{"formula": "SnS-type SnGeSeTe monolayer with Ge and Te on top and Sn and Se on the bottom", "case": "relaxed from a polar start", "xc": "r²SCAN+rVV10", "remark": "not checked against measurements", "armchair lattice constant [angstrom]": 4.477, "zigzag lattice parameter azz [angstrom]": 4.184, "out-of-plane distance Δz between the two surface atomic planes [angstrom]": 2.87, "polar cation displacement along the armchair direction [angstrom]": 0.358, "in-plane component of the 2D polarization [pC/m]": 346, "electric potential of the vacuum above relative to the vacuum below [V]": -0.340}